Computed values

| compound | space group | method | computed bandgap [eV] |
|---|---|---|---|
| W3MoSe4Te4 | Pmm2 | optB88-vdW | 0.7 |